| crystal | case | method | remark | result |
|---|---|---|---|---|
| TiN(111), with a full layer of O in the places of the next N, and H on one O in three | reaction Ru(cymene)(chd) → Ru(cymene)* + chd (with further changes of bonds; Ru(cymene)(chd) = (1,3-cyclohexadiene)(p-cymene)ruthenium), 0.93 nm² cell, gas at 10 Pa | transition-state theory on optB88-vdW//r²SCAN+rVV10 | r2SCAN+rVV10 missed its lab check on sticking probabilities; crowded by its periodic images; other bonds change too; with estimated vibrations | lg(r_net / s⁻¹) per site, competing pathways excluded, T = 150 °C -7.6; lg(r_net / s⁻¹) per site, competing pathways excluded, T = 250 °C -4.2; lg(r_net / s⁻¹) per site, competing pathways excluded, T = 350 °C -3.6; lg(r_net / s⁻¹) per site, competing pathways excluded, T = 450 °C -3.2 |
| clean ruthenium (0001) surface | reaction TiBr4 → TiBr4* (between the inhibitors) at a full inhibitor layer of butanethiol (bound by BuSH → C4H9S* + ½ H2; 5.7 per nm²), less one molecule per cell,, 1.57 nm² cell, gas at 10 Pa | transition-state theory on rev-vdW-DF2//r²SCAN+rVV10 | not checked against measurements; from a constrained structure, not a true saddle; the adsorbed precursor is ionized, so this holds only at about one per cell; the inhibitors move aside, over an unknown barrier; the product can fall back, so it assumes a further step that takes 1 s; the top may be a constrained point on the way into the layer; with estimated vibrations | lg(r_net / s⁻¹) per site, competing pathways excluded, T = 250 °C -7.1; lg(r_net / s⁻¹) per site, competing pathways excluded, T = 400 °C -5.7; lg(r_net / s⁻¹) per site, competing pathways excluded, T = 550 °C -5.6 |
| pristine amorphous HfO2 | reaction Ru(EtCp)2 → Ru(EtCp)* + EtCp* (Ru(EtCp)2 = bis(ethylcyclopentadienyl)ruthenium), 1.19 nm² cell, gas at 10 Pa | transition-state theory on HSE06-D3(BJ)//r²SCAN+rVV10 | r2SCAN+rVV10 missed its lab check on sticking probabilities; a lower path may exist; crowded by its periodic images; one patch of a glass that a learned potential made; the product can fall back, so it assumes a further step that takes 1 s | lg(r_net / s⁻¹) per site, competing pathways excluded, T = 150 °C -16.4; lg(r_net / s⁻¹) per site, competing pathways excluded, T = 250 °C -10.8; lg(r_net / s⁻¹) per site, competing pathways excluded, T = 350 °C -7.7; lg(r_net / s⁻¹) per site, competing pathways excluded, T = 450 °C -7.0 |
| a-WO3 surface (4.1 OH nm⁻²) representing the native oxide of tungsten | reaction O-H* + Mo(NMe2)4 → O-Mo(NMe2)3* + HNMe2 (Mo(NMe2)4 = tetrakis(dimethylamido)molybdenum), 1.46 nm² cell, gas at 10 Pa | transition-state theory on r²SCAN+rVV10 | this method missed its lab check on sticking probabilities; a lower path may exist; one patch of a glass that a learned potential made | lg(r_net / s⁻¹) per site, competing pathways excluded, T = 150 °C 4.2; lg(r_net / s⁻¹) per site, competing pathways excluded, T = 250 °C 4.1; lg(r_net / s⁻¹) per site, competing pathways excluded, T = 350 °C 4.1; lg(r_net / s⁻¹) per site, competing pathways excluded, T = 450 °C 4.1 |
| OH-functionalized 4H-SiC(0001) with one group on each top-layer Si atom | reaction O-H* + Hf(MeCp)2Me(OMe) → O-Hf(MeCp)2Me* + MeOH (Hf(MeCp)2Me(OMe) = methoxo(methyl)bis(methylcyclopentadienyl)hafnium), 0.98 nm² cell, gas at 10 Pa | transition-state theory on HSE06-D3(BJ)//r²SCAN+rVV10 | r2SCAN+rVV10 missed its lab check on sticking probabilities; on the hexagonally stacked one of this polytype's two terraces; with estimated vibrations | lg(r_net / s⁻¹) per site, competing pathways excluded, T = 150 °C -15.1; lg(r_net / s⁻¹) per site, competing pathways excluded, T = 250 °C -13.1; lg(r_net / s⁻¹) per site, competing pathways excluded, T = 350 °C -11.7; lg(r_net / s⁻¹) per site, competing pathways excluded, T = 450 °C -10.7 |
| clean tungsten (110) surface | reaction Mo(C6H6)2 → C12H11Mo* + H* (by C-H scission) at a full inhibitor layer of aniline (bound by aniline → C6H6N* + ½ H2; 2.7 per nm²), less one molecule per cell,, 1.48 nm² cell, gas at 10 Pa | transition-state theory on r²SCAN+rVV10 | not checked against measurements; a by-product's leaving isn't counted; a spectator ligand has slipped on or left its metal; a structure isn't fully relaxed; an unconfirmed saddle; other bonds change too; with estimated vibrations | lg(r_net / s⁻¹) per site, competing pathways excluded, T = 150 °C 4.2; lg(r_net / s⁻¹) per site, competing pathways excluded, T = 250 °C 4.2; lg(r_net / s⁻¹) per site, competing pathways excluded, T = 350 °C 4.1 |
| a-SiO2 slab with 4.1 surface OH per nm² | reaction O-H* + NiCp2 → O-Ni(C5H5)* + CpH (NiCp2 = bis(cyclopentadienyl)nickel), 1.45 nm² cell, gas at 10 Pa | transition-state theory on rev-vdW-DF2//r²SCAN+rVV10 | this method missed its lab check on sticking probabilities; its electronic state is in doubt; one patch of a glass that a learned potential made; the adsorbed and transition states count from slightly different forms of the surface; the reference surface relaxed to a lower form; the slab has a lower form | lg(r_net / s⁻¹) per site, competing pathways excluded, T = 150 °C -2.8; lg(r_net / s⁻¹) per site, competing pathways excluded, T = 250 °C -2.2; lg(r_net / s⁻¹) per site, competing pathways excluded, T = 350 °C -1.8; lg(r_net / s⁻¹) per site, competing pathways excluded, T = 450 °C -1.5 |
| clean copper (111) surface | reaction Ru(EtCp)2 → Ru(EtCp)* + EtCp* (Ru(EtCp)2 = bis(ethylcyclopentadienyl)ruthenium) at a full inhibitor layer of butylsilane (bound by SiH3(nBu) → SiC4H11* + ½ H2; 6.1 per nm²), less one molecule per cell,, 1.48 nm² cell, gas at 10 Pa | transition-state theory on optB88-vdW//r²SCAN+rVV10 | not checked against measurements; a surface atom is drawn up, over an unknown barrier; from a constrained structure, not a true saddle; its electronic state is in doubt; the final products' energy is unknown; with estimated vibrations | lg(r_net / s⁻¹) per site, competing pathways excluded, T = 150 °C -47.1; lg(r_net / s⁻¹) per site, competing pathways excluded, T = 250 °C -38.2; lg(r_net / s⁻¹) per site, competing pathways excluded, T = 350 °C -32.1 |
| bare Mo(110) | reaction CHO2* + H2 → HCOOH + H* at a full inhibitor layer of HCOOH (bound by HCOOH → CHO2* + ½ H2; 7.2 per nm²), 1.54 nm² cell, gas at 10 Pa | transition-state theory on r²SCAN+rVV10 | this method missed its lab check on layers' densities and losses; a lower path may exist; the saddle may be that of another motion | lg(r_net / s⁻¹) per site, competing pathways excluded, T = 150 °C -14.5; lg(r_net / s⁻¹) per site, competing pathways excluded, T = 250 °C -11.0; lg(r_net / s⁻¹) per site, competing pathways excluded, T = 350 °C -8.7; lg(r_net / s⁻¹) per site, competing pathways excluded, T = 450 °C -7.1 |
| distorted cubic TaN(100), bare | reaction RuCpEt(CO)2 → C9H9O2Ru* + H* (by C-H scission, with the H going to the surface's N; RuCpEt(CO)2 = dicarbonyl(cyclopentadienyl)(ethyl)ruthenium), 1.54 nm² cell, gas at 10 Pa | transition-state theory on r²SCAN+rVV10 | this method missed its lab check on sticking probabilities; a structure isn't fully relaxed; the ideal slab's distortion is peculiar to this cell; the product can fall back, so it assumes a further step that takes 1 s; with estimated vibrations | lg(r_net / s⁻¹) per site, competing pathways excluded, T = 150 °C -6.6; lg(r_net / s⁻¹) per site, competing pathways excluded, T = 250 °C -5.3; lg(r_net / s⁻¹) per site, competing pathways excluded, T = 350 °C -4.5; lg(r_net / s⁻¹) per site, competing pathways excluded, T = 450 °C -3.8 |
| a-Al2O3 slab with 7.2 surface OH per nm² | reaction WOCl4 → WOCl3* + Cl* at a full inhibitor layer of aniline (bound by aniline + OH* → C6H6N* + H2O; 4.5 per nm²), less one molecule per cell,, 1.11 nm² cell, gas at 10 Pa | transition-state theory on rev-vdW-DF2//r²SCAN+rVV10 | not checked against measurements; from a constrained structure, not a true saddle; one patch of a glass that a learned potential made; the product can fall back, so it assumes a further step that takes 1 s; the slab has a lower form; with estimated vibrations | lg(r_net / s⁻¹) per site, competing pathways excluded, T = 250 °C -27.6; lg(r_net / s⁻¹) per site, competing pathways excluded, T = 400 °C -24.8; lg(r_net / s⁻¹) per site, competing pathways excluded, T = 550 °C -23.0 |
| bare Pt(111) | reaction [C4H9O3P]H* + MoCl5 → [C4H9O3P]MoCl4* + HCl at a full inhibitor layer of butylphosphonic acid (bound by BuPO3H2 → PC4H10O3* + ½ H2; 4.8 per nm²), 1.67 nm² cell, gas at 10 Pa | transition-state theory on rev-vdW-DF2//r²SCAN+rVV10 | not checked against measurements; a chelated product may be lower; from a constrained structure, not a true saddle; the products lie above the transition state; with estimated vibrations | lg(r_net / s⁻¹) per site, competing pathways excluded, T = 250 °C -3.3; lg(r_net / s⁻¹) per site, competing pathways excluded, T = 400 °C -2.3; lg(r_net / s⁻¹) per site, competing pathways excluded, T = 550 °C -1.6 |
| amorphous Si3N4, surface groups: 4.3 NH2/nm² + 4.3 NH/nm² | reaction N-H* + Ru(EtCp)2 → N-Ru(EtCp)* + EtCpH (Ru(EtCp)2 = bis(ethylcyclopentadienyl)ruthenium) at a full inhibitor layer of (3-aminopropyl)triethoxysilane (bound by APTES → SiC9H22NO3* + H*; 1.7 per nm²), 1.16 nm² cell, gas at 10 Pa | transition-state theory on HSE06-D3(BJ)//r²SCAN+rVV10 | not checked against measurements; an unconfirmed saddle; its edge-sharing tetrahedra may be unusually reactive; one patch of a glass that a learned potential made; the reference layer relaxed to a lower form; the separated products may be too high; the slab has a lower form; with estimated vibrations | lg(r_net / s⁻¹) per site, competing pathways excluded, T = 150 °C -25.6; lg(r_net / s⁻¹) per site, competing pathways excluded, T = 250 °C -21.0; lg(r_net / s⁻¹) per site, competing pathways excluded, T = 350 °C -17.8 |
| a-MoO3 with 4.1 OH/nm² (Mo native oxide model) | reaction C2H5O* + H2O → EtOH + OH* at a full inhibitor layer of ethanol (bound by EtOH + OH* → C2H5O* + H2O; 3.4 per nm²), 1.46 nm² cell, gas at 10 Pa | transition-state theory on rev-vdW-DF2//r²SCAN+rVV10 | r2SCAN+rVV10 missed its lab check on layers' densities and losses; one patch of a glass that a learned potential made; the loss may only thin the layer | lg(r_net / s⁻¹) per site, competing pathways excluded, T = 150 °C -3.4; lg(r_net / s⁻¹) per site, competing pathways excluded, T = 250 °C -2.7; lg(r_net / s⁻¹) per site, competing pathways excluded, T = 350 °C -2.2; lg(r_net / s⁻¹) per site, competing pathways excluded, T = 450 °C -1.8 |